compound & case & method & remark & segregation energy at the most favourable site relative to the corresponding bulk NiAl site, negative if bound [eV] \\
\hline
interstitial F at the Σ7 (321)[-111] symmetric tilt grain boundary in CsCl-type NiAl & 1.09 solute atoms per nm² & PBEsol & not checked against measurements & -1.76 \\